DFT results

We ran scalar-relativistic LDA on the vanadium–cadmium neutral-atom pair in isolation (lowest state found, E(AB) − E(A) − E(B)) (remark: not checked against measurements) and found that its interatomic potential energy U(r) at r = 1.2 Å is 59.49 eV, its interatomic potential energy U(r) at r = 1.3 Å is 39.23 eV, its interatomic potential energy U(r) at r = 1.4 Å is 25.83 eV, its interatomic potential energy U(r) at r = 1.5 Å is 17.01 eV, its interatomic potential energy U(r) at r = 1.6 Å is 11.15 eV and its interatomic potential energy U(r) at r = 1.8 Å is 4.559 eV.
We ran ωB97X-D3(BJ) on gaseous RuBr2(CO)4⁺ (doublet, cation of: dibromotetracarbonylruthenium) and found that its ZPE correction is 1.000 eV.
We ran HISS on the Hᵢ–Sc_Hf complex in monoclinic HfO₂ (overall spin moment 1 μB when the defect charge is -1, 0 μB when it is -2) (remark: one charge is never the lowest (negative U); the pair isn't bound at some charges; one vibration describes it poorly; the carrier changes its orbital on the way; the host also self-traps holes; such barriers missed their lab check, and real ones can be far lower) and found that its classical hole capture barrier at charge -2 from the configuration coordinate diagram is 1.25 eV and its Marcus barrier for hole capture in charge state -2 is 0.07 eV.
When O bound to the Ti vacancy in TiSi₂ in Cmcm, No. 63 (O coordinated by 3 Si) is calculated with DFT-r2SCAN, the shortest oxygen-silicon distance is 1.76 Å and the O offset from the closest perfect-lattice Ti position (a vacancy) is 1.38 Å.